Simulation summary

[DFT-PBEsol] Al2NiPt, slab model of the (110) surface, around 8 angstroms thick, outermost aluminum swapped out for iron: mean distance to the nearest neighbour = 2.497 Å, height between the outermost atoms = 6.342 Å, distance from a replaced site to the nearest atom of the rest of the film = 2.570 Å
[DFT-HSE06] Sr3SSe2 (space group Immm), (010) surface, 12.3 Å film: mean distance to the nearest neighbour = 3.048 Å, distance between the film's outermost nuclei = 9.426 Å, shortest distance between two atoms = 2.994 Å
[DFT-HSE06] Al2BAs3(010) slab (space group Imm2), 22.8 Å thick film: mean distance to the nearest neighbour = 2.219 Å, distance between the film's outermost nuclei = 21.00 Å, shortest distance between two atoms = 2.082 Å
[DFT-PBEsol] Sn2NiAuBa, slab model of the (100) surface, thickness: approx. 9 Å, indexing: ordered cell, substitution: Si for outermost Sn: mean distance to the nearest neighbour = 2.658 Å, height between the outermost atoms = 7.092 Å, distance from a replaced site to the nearest atom of the rest of the film = 2.280 Å
[DFT-r2SCAN] Sc5SbSe4 (space group Immm), (010) surface, 9.7 Å film: mean distance to the nearest neighbour = 2.674 Å, distance between the film's outermost nuclei = 8.095 Å, shortest distance between two atoms = 2.581 Å
[DFT-HSE06] SnPbPo2(10-10) slab (space group R-3m), 8.0 Å thick film: mean distance to the nearest neighbour = 3.074 Å, distance between the film's outermost nuclei = 7.114 Å, shortest distance between two atoms = 3.006 Å
[HSE06+D3] CuAsF5 (space group C2/c), 2D sheet, 1-layer-thick film (remark: not the ground state): mean distance to the nearest neighbour = 1.830 Å, height between the outermost atoms = 3.481 Å, lattice constant a = 6.025 Å, lattice constant b = 7.377 Å
[DFT-HSE06] Rb2N3I (space group P4/mbm), (100) surface, 6.2 Å film: mean distance to the nearest neighbour = 2.184 Å, distance between the film's outermost nuclei = 4.335 Å, shortest distance between two atoms = 1.161 Å
[DFT-r2SCAN] MnFe3PtPd (space group Pmm2), (110) surface, 6.4 Å film: mean distance to the nearest neighbour = 2.563 Å, distance between the film's outermost nuclei = 4.764 Å, shortest distance between two atoms = 2.506 Å
[DFT-r2SCAN] Ge2SbTe4(110) slab (space group C2/m), 7.8 Å thick film: mean distance to the nearest neighbour = 2.754 Å, distance between the film's outermost nuclei = 6.875 Å, shortest distance between two atoms = 2.634 Å
[DFT-PBEsol] Cu3Au-type Ni3Pt(311) slab, 5.4 Å thick film: mean distance to the nearest neighbour = 2.436 Å, distance between the film's outermost nuclei = 4.183 Å, shortest distance between two atoms = 2.400 Å
[DFT-PBEsol] PbZnF6(10-10) slab (space group R-3), 7.6 Å thick film: mean distance to the nearest neighbour = 1.978 Å, distance between the film's outermost nuclei = 8.742 Å, shortest distance between two atoms = 1.757 Å
[DFT-r2SCAN] Pt2Mg5(001) slab (space group C2/c), 11.2 Å thick film: mean distance to the nearest neighbour = 2.623 Å, distance between the film's outermost nuclei = 9.815 Å, shortest distance between two atoms = 2.457 Å
[DFT-r2SCAN] SnSr4P(101) slab (space group P4/mmm), 4.4 Å thick film: mean distance to the nearest neighbour = 3.267 Å, distance between the film's outermost nuclei = 2.456 Å, shortest distance between two atoms = 3.202 Å
[DFT-r2SCAN] Sc5Ir4In (space group P4/mmm), (110) surface, 6.6 Å film: mean distance to the nearest neighbour = 2.729 Å, distance between the film's outermost nuclei = 4.761 Å, shortest distance between two atoms = 2.651 Å
[DFT-PBEsol] D019 GaFe3(10-10) slab, 4.4 Å thick film: mean distance to the nearest neighbour = 2.369 Å, distance between the film's outermost nuclei = 3.054 Å, shortest distance between two atoms = 2.323 Å
[DFT-r2SCAN] BaCaSi (space group Pnma), (100) surface, 12.7 Å film: mean distance to the nearest neighbour = 3.097 Å, distance between the film's outermost nuclei = 11.68 Å, shortest distance between two atoms = 2.855 Å
[DFT-r2SCAN] AuPd2RhMg4(11-20) slab (space group R-3m), 6.7 Å thick film: mean distance to the nearest neighbour = 2.660 Å, distance between the film's outermost nuclei = 4.791 Å, shortest distance between two atoms = 2.602 Å
[DFT-HSE06] lithium oxide (Li2O) (space group P42/mnm), (101) slab, 12.4 Å thick film: mean distance to the nearest neighbour = 1.857 Å, distance between the film's outermost nuclei = 11.15 Å, shortest distance between two atoms = 1.777 Å
[DFT-PBEsol] Fe2Ge, slab model of the (10-10) surface, around 11 angstroms thick, outermost iron swapped out for platinum: mean distance to the nearest neighbour = 2.393 Å, height between the outermost atoms = 10.06 Å, distance from a replaced site to the nearest atom of the rest of the film = 2.469 Å
[DFT-r2SCAN] BiNiTe(11-20) slab (space group P3m1), 16.0 Å thick film: mean distance to the nearest neighbour = 2.539 Å, distance between the film's outermost nuclei = 14.39 Å, shortest distance between two atoms = 2.424 Å
[DFT-HSE06] Hg2Cd3SeTe4(11-20) slab (space group R3m), 4.5 Å thick film: mean distance to the nearest neighbour = 2.707 Å, distance between the film's outermost nuclei = 2.913 Å, shortest distance between two atoms = 2.581 Å
[DFT-r2SCAN] half-Heusler NiZrGe(110) slab (space group F-43m), 10.3 Å thick film: mean distance to the nearest neighbour = 2.461 Å, distance between the film's outermost nuclei = 8.277 Å, shortest distance between two atoms = 2.408 Å
[DFT-r2SCAN] NbTi3C2N2(11-20) slab (space group R3m), 6.1 Å thick film: mean distance to the nearest neighbour = 2.012 Å, distance between the film's outermost nuclei = 4.707 Å, shortest distance between two atoms = 1.949 Å
[DFT-PBEsol] Sn2Cu2Pr(100) slab (space group P4/nmm), 6.6 Å thick film: mean distance to the nearest neighbour = 2.655 Å, distance between the film's outermost nuclei = 5.139 Å, shortest distance between two atoms = 2.434 Å
[DFT-HSE06] Cu2AlBS4 (space group I-4), (100) surface, 5.1 Å film: mean distance to the nearest neighbour = 2.056 Å, distance between the film's outermost nuclei = 4.125 Å, shortest distance between two atoms = 1.888 Å
[DFT-r2SCAN] PtRh2(110) slab (space group I4/mmm), 9.5 Å thick film: mean distance to the nearest neighbour = 2.638 Å, distance between the film's outermost nuclei = 7.590 Å, shortest distance between two atoms = 2.601 Å
[DFT-r2SCAN] Al2Pt5Y(100) slab (space group I4/mmm), 6.1 Å thick film: mean distance to the nearest neighbour = 2.603 Å, distance between the film's outermost nuclei = 4.356 Å, shortest distance between two atoms = 2.468 Å
[DFT-HSE06] AuRbSeS2(100) slab (space group C2/c), 9.1 Å thick film: mean distance to the nearest neighbour = 2.479 Å, shortest distance between two atoms = 2.212 Å
[DFT-PBEsol] ZnIr3(11-20) slab (space group P-6m2), 8.2 Å thick film: mean distance to the nearest neighbour = 2.558 Å, distance between the film's outermost nuclei = 6.862 Å, shortest distance between two atoms = 2.522 Å
[DFT-r2SCAN] PdHfSi(10-10) slab (space group P-62m), 7.6 Å thick film: mean distance to the nearest neighbour = 2.556 Å, distance between the film's outermost nuclei = 5.886 Å, shortest distance between two atoms = 2.435 Å
[DFT-HSE06] Mg2BN2Br(010) slab (space group C2/c), 9.9 Å thick film: mean distance to the nearest neighbour = 1.760 Å, distance between the film's outermost nuclei = 8.657 Å, shortest distance between two atoms = 1.329 Å